Q: What does hybrid DFT (HSE06) give for BiLa6O12 (space group R-3, rhombohedral)?
A: The electronic DOS in a window of about ±0.4 eV centered on the Fermi energy is 0.706 states/eV per atom.

Q: What does hybrid DFT (HSE06) give for a neutral interstitial H atom in Ag2SbSn (space group P2_1/m, monoclinic) (32 atoms/cell)?
A: The electronic DOS in a window of about ±0.4 eV centered on the Fermi energy is 0.308 states/eV per atom.

Task: estimate the hybrid DFT (HSE06) result for a Cr substitutional on Mo (next to 2 Mo, 4 Nb and 2 Ti) in Mo5Nb2Ti (space group I4/mmm, tetragonal) (5% Cr-doped) (remark: doubtful: the k-mesh, or the interpolation on it, may be too coarse).
Answer: electronic DOS in a window of about ±0.4 eV centered on the Fermi energy 0.659 states/eV per atom

Task: estimate the WC result for BaGa3Mg (space group I-4m2, tetragonal).
Answer: electronic DOS in a window of about ±0.4 eV centered on the Fermi energy 0.352 states/eV per atom

Task: estimate the vdW-DF-cx result for N substituting for C (site 5 of 5) in WTi2Si2C5 (space group R3m) (20% N).
Answer: electronic DOS in a window of about ±0.4 eV centered on the Fermi energy 0.254 states/eV per atom

Task: estimate the DFT (r2SCAN) result for NbPRu (space group Pnma, orthorhombic).
Answer: electronic DOS in a window of about ±0.4 eV centered on the Fermi energy 0.368 states/eV per atom

Task: estimate the r²SCAN+D3(BJ)-ATM+SOC result for NbS (niobium(II) sulfide) (space group P-3m1, trigonal).
Answer: electronic DOS in a window of about ±0.4 eV centered on the Fermi energy 0.606 states/eV per atom

Q: What does HSE12s give for Ag3Mg4 (space group R-3, rhombohedral) (remark: doubtful)?
A: The electronic DOS in a window of about ±0.4 eV centered on the Fermi energy is 0.284 states/eV per atom.

Q: What does r²SCAN+rVV10 give for a neutral interstitial Li atom in InIrO8Sc2 (space group Cmmm, orthorhombic) (24 atoms/cell)?
A: The electronic DOS in a window of about ±0.4 eV centered on the Fermi energy is 0.407 states/eV per atom.

Q: What does optB88-vdW give for MgRh2SiSnY (space group C2/m, monoclinic)?
A: The electronic DOS in a window of about ±0.4 eV centered on the Fermi energy is 0.481 states/eV per atom.

Q: What does r²SCAN+SOC give for Nb substituting for Ag in hcp Ag (space group P63/mmc) (1 in 36) (remark: doubtful)?
A: The electronic DOS in a window of about ±0.4 eV centered on the Fermi energy is 0.368 states/eV per atom.

Q: What does vdW-DF-cx give for Hf substituting for Ba in BaLaTi2O5 (space group P4/mmm) (1 in 4)?
A: The electronic DOS in a window of about ±0.4 eV centered on the Fermi energy is 0.503 states/eV per atom.

Q: What does vdW-DF2 give for Nb substituting for Ti in TiCo2Ga (space group Fm-3m) (1 in 8)?
A: The electronic DOS in a window of about ±0.4 eV centered on the Fermi energy is 0.572 states/eV per atom, the degree of spin polarisation around E_F is 45.12 %, the cell spin magnetic moment is 8.956 μ_B and the maximum local spin moment is 0.629 μ_B.

Task: estimate the optB88-vdW result for a Pt substitutional on Ir (next to 6 Ir, 4 Mg and 4 Zr) in Ir3MgZr2 (space group P4/mmm, tetragonal) (1-in-12 replacement).
Answer: electronic DOS in a window of about ±0.4 eV centered on the Fermi energy 0.547 states/eV per atom

Q: What does GAM give for a neutral Co-on-Ni antisite in Co2NiTi (space group P4/mmm, tetragonal) (32 atoms/cell) (remark: doubtful)?
A: The electronic DOS in a window of about ±0.4 eV centered on the Fermi energy is 0.824 states/eV per atom, the degree of spin polarisation around E_F is -87.50 %, the cell spin magnetic moment is 15.12 μ_B and the maximum local spin moment is 1.262 μ_B.

Q: What does SCAN+rVV10 give for a neutral Hf-site vacancy (11-fold site) in BGe2Hf6 (space group P31m, trigonal) (27 atoms/cell)?
A: The electronic DOS in a window of about ±0.4 eV centered on the Fermi energy is 0.713 states/eV per atom.

Q: What does DFT (r2SCAN) give for Ca2Pd4Ge3Si (space group P-4m2)?
A: The electronic DOS in a window of about ±0.4 eV centered on the Fermi energy is 0.430 states/eV per atom.

Q: What does DFT (PBEsol) give for an Y substitutional on Ti in C15 Cr2Ti (1-in-8 replacement)?
A: The electronic DOS in a window of about ±0.4 eV centered on the Fermi energy is 0.795 states/eV per atom.

Q: What does DFT (PBEsol) give for a neutral B-on-Si antisite in BFe6Si2 (space group P31m, trigonal) (27 atoms/cell)?
A: The electronic DOS in a window of about ±0.4 eV centered on the Fermi energy is 0.715 states/eV per atom, the degree of spin polarisation around E_F is -34.92 %, the cell spin magnetic moment is 35.71 μ_B and the maximum local spin moment is 2.252 μ_B.

Task: estimate the DFT-LDA result for BaIrOPtS5 (space group P1, triclinic).
Answer: electronic DOS in a window of about ±0.4 eV centered on the Fermi energy 0.622 states/eV per atom, degree of spin polarisation around E_F -2.16 % and maximum local spin moment 0.119 μ_B

Q: What does DFT (r2SCAN) give for a neutral Cu-site vacancy (12-fold site) in Ag2Cu (space group P-3m1, trigonal) (36 atoms/cell)?
A: The electronic DOS in a window of about ±0.4 eV centered on the Fermi energy is 0.271 states/eV per atom.

Task: estimate the WC result for Cu2InPt3 (space group C2/m, monoclinic).
Answer: electronic DOS in a window of about ±0.4 eV centered on the Fermi energy 0.403 states/eV per atom

Q: What does hybrid DFT (HSE06) give for CrRhV4 (space group P2/m, monoclinic)?
A: The electronic DOS in a window of about ±0.4 eV centered on the Fermi energy is 0.448 states/eV per atom.

Task: estimate the DFT (PBEsol) result for Cd substituting for Ag in Ca3Ag2Zn (space group C2/m) (1 in 8).
Answer: electronic DOS in a window of about ±0.4 eV centered on the Fermi energy 0.706 states/eV per atom

Q: What does DFT (PBEsol) give for a neutral interstitial H atom in Ag3Al2Ga (space group Pmmn, orthorhombic) (24 atoms/cell)?
A: The electronic DOS in a window of about ±0.4 eV centered on the Fermi energy is 0.230 states/eV per atom.

Task: estimate the HSE03 result for a Sb substitutional on Bi (6-fold site) in Ba3Bi4Li4 (space group C2/m, monoclinic) (1-in-12 replacement).
Answer: electronic DOS in a window of about ±0.4 eV centered on the Fermi energy 0.134 states/eV per atom

Q: What does DFT (PBEsol) give for a neutral P-site vacancy in skutterudite P12Ru4Tb (34 atoms/cell)?
A: The electronic DOS in a window of about ±0.4 eV centered on the Fermi energy is 0.572 states/eV per atom, the degree of spin polarisation around E_F is -60.83 %, the cell spin magnetic moment is 11.91 μ_B and the maximum local spin moment is 5.788 μ_B.

Task: estimate the vdW-DF3-opt2 result for Al3HfSc (space group C2, monoclinic).
Answer: electronic DOS in a window of about ±0.4 eV centered on the Fermi energy 0.670 states/eV per atom

Q: What does DFT-LDA give for an As substitutional on Si in CSc3Si (space group Pm-3m, cubic) (1-in-7 replacement)?
A: The electronic DOS in a window of about ±0.4 eV centered on the Fermi energy is 0.471 states/eV per atom.

Task: estimate the vdW-DF-cx result for a Sr substitutional on Ba in Al7Ba2Zn (space group P-4m2, tetragonal) (1-in-8 replacement).
Answer: electronic DOS in a window of about ±0.4 eV centered on the Fermi energy 0.302 states/eV per atom

Task: estimate the r²SCAN+rVV10 result for Pt substituting for Ir in IrCoCu2Al6 (space group P3m1) (1 in 4).
Answer: electronic DOS in a window of about ±0.4 eV centered on the Fermi energy 0.244 states/eV per atom

Q: What does v2-sregTM give for an As substitutional on In in InTe (indium(II) telluride) (space group Fm-3m, cubic) (6.25% As-doped)?
A: The electronic DOS in a window of about ±0.4 eV centered on the Fermi energy is 0.429 states/eV per atom.